crystal  case  theory  remark  result
gas-phase reaction AlMe3(C2H4) → AlMe3 + C2H4  -  PBE0-D3(BJ)  this method missed its lab check; a ligand is only loosely held  bond dissociation enthalpy at 298 K 34.6 kJ/mol; molar reaction entropy Δ_rS_m at 298 K and 1 bar 141 J/(mol K)
gas-phase reaction SnMe3(SH) → SnMe3 + SH  -  ωB97M(2)//PBE0-D3(BJ)  not checked against measurements  bond dissociation enthalpy at 298 K 328.3 kJ/mol
gas-phase reaction ScCp2(CF3) → ScCp2 + CF3  -  r2SCAN-D4//PBE0-D3(BJ)  not checked against measurements  bond dissociation enthalpy at 298 K 312.9 kJ/mol
gas-phase reaction SiF(OH)3 → SiF(OH)2 + OH  -  ωB97M-V//PBE0-D3(BJ)  not checked against measurements  bond dissociation enthalpy at 298 K 577.4 kJ/mol; Gibbs free energy change of the reaction at 298 K and 1 bar 529 kJ/mol; Gibbs free energy change of the reaction at 500 K and 1 bar 495 kJ/mol; Gibbs free energy change of the reaction at 700 K and 1 bar 463 kJ/mol
gas-phase reaction Ga(NH2)(NMe2)2 → Ga(NMe2)2 + NH2  -  CCSD(T)//PBE0-D3(BJ)  not checked against measurements  bond dissociation enthalpy at 298 K 373.3 kJ/mol
the gas-phase reaction SbCl2(NiPr2) → SbCl2 + NiPr2  -  PBE0-D3(BJ)  not checked against measurements  bond dissociation enthalpy at 298 K 223.9 kJ/mol; molar reaction entropy Δ_rS_m at 298 K and 1 bar 198 J/(mol K)
the gas-phase reaction SeH → Se + H  -  ωB97M-V//PBE0-D3(BJ)  -  bond dissociation enthalpy at 298 K 312.3 kJ/mol; Gibbs free energy change of the reaction at 298 K and 1 bar 287 kJ/mol; Gibbs free energy change of the reaction at 500 K and 1 bar 268 kJ/mol; Gibbs free energy change of the reaction at 700 K and 1 bar 249 kJ/mol
gas-phase reaction Mg(iPr-fmd)2 → Mg(iPr-fmd) + iPr-fmd  iPr-fmd: N,N'-diisopropylformamidinato  r2SCAN-D4//PBE0-D3(BJ)  not checked against measurements  bond dissociation enthalpy at 298 K 420.4 kJ/mol